{"compound": "tetragonal Ce2 Fe2 O3 S2", "space_group": "I4/mmm, No. 139", "system": "(1 0 0) surface plane, 7.8 Å film", "method": "DFT (PBEsol)", "average nearest-neighbor distance [Å]": 2.171, "slab thickness between the outermost nuclei [Å]": 6.014, "minimum interatomic distance [Å]": 1.920}
{"compound": "Cu2 S3 Zr1", "system": "Se at the S position (next to 2 Cu and 2 Zr) in a sheet, 1 in 18", "method": "HSE12", "electron affinity [eV]": 4.30}